DFT results

r2SCAN+D3(BJ) run on Zr3S3Se2Te (P3m1) finished: lowest optical phonon frequency at Γ (imaginary shown as negative) = 21.70 cm-1